Calculated properties

r²SCAN+D4 gives AlGeS₃ (space group No. 162) an energy of formation of -0.75 eV per atom. r²SCAN+rVV10 predicts that Ca₂H₂(CN₂) (space group No. 164) has an energy of formation of -0.88 eV per atom. r²SCAN+rVV10 predicts that Na₂PtTe (sodium platinum telluride) (space group No. 63) has an energy of formation of -0.67 eV per atom. DFT-r2SCAN gives ordered Mg₀.₅Cd₀.₅S (space group No. 33) an energy of formation of -1.23 eV per atom. r²SCAN+rVV10 predicts that Ca3CN (space group C2/m) has an energy of formation of -0.56 eV per atom. r²SCAN+rVV10 gives the Ba-Mg-Zn-Sn compound BaMgZnSn₂ (space group No. 129) an energy of formation of -0.56 eV per atom. DFT (LDA) gives LiTaMoO6 (space group P31c) an energy of formation of -2.64 eV per atom. DFT-r2SCAN gives Zr₄Sb₃ (zirconium antimonide) (space group No. 220) an energy of formation of -0.79 eV per atom. r²SCAN+rVV10 gives InGeSe (space group No. 166) an energy of formation of -0.43 eV per atom. r²SCAN+rVV10 predicts that Sc₂PbTe (scandium lead telluride) (space group No. 187) has an energy of formation of -0.94 eV per atom. DFT-r2SCAN gives E-phase NiTiSi an energy of formation of -0.87 eV per atom. r²SCAN+rVV10 predicts that AgTmTe₂ (silver thulium telluride) (space group No. 156) has an energy of formation of -1.01 eV per atom. DFT-r2SCAN gives the K-Ba-Mg-Sn compound K₃BaMgSn (space group No. 129) an energy of formation of -0.31 eV per atom. DFT-r2SCAN predicts that PaRuSn (space group F-43m) has an energy of formation of -0.39 eV per atom. HSE06+D3 predicts that BaCdBO3 (space group R-3m) has an energy of formation of -2.32 eV per atom. r²SCAN+rVV10 predicts that K2NiF4-type ZnRb₂F₄ has an energy of formation of -2.90 eV per atom.